[rev-vdW-DF2] CH2CHCHC/Ir(211) adsorption system: nearest-neighbour C_ads–Ir_surf distance = 2.00 Å, largest C-C bond length inside the adsorbate = 1.46 Å, largest C-H bond length inside the adsorbate = 1.10 Å